{"formula": "monoclinic ZrO2", "case": "H interstitial adjacent to Zr-site Ca (H_{i}–Ca_{Zr}), charge 0, spin 1/2, about C1 symmetry, nucleus: Zr with 7 O at 2.09 to 2.17 Å, 2.09 Å from the atom with the most spin", "xc": "PBEsol on HSE06 geometries", "remark": "this charge is never the stable one; the isotropic part lacks core polarization", "⁹¹Zr anisotropic hyperfine coupling constant b (A∥ = a + 2b) [MHz]": -0.51}
{"formula": "HfZrO4", "sg": "Pc", "case": "La on Hf's site next to a vacancy of O, polar orthorhombic phase, Hf and Zr in alternate (001) planes, charge +2, spin 1/2, on the O site with 2 Hf and 1 Zr at a mean 2.11 Å, about C1 symmetry, nucleus: Zr with 7 O at 2.03 to 2.28 Å, 2.28 Å from the atom with the most spin", "xc": "hybrid DFT (HSE06)", "remark": "the defect's images may have set the spin's place; the isotropic part lacks core polarization", "⁹¹Zr anisotropic hyperfine coupling constant b (A∥ = a + 2b) [MHz]": -0.52}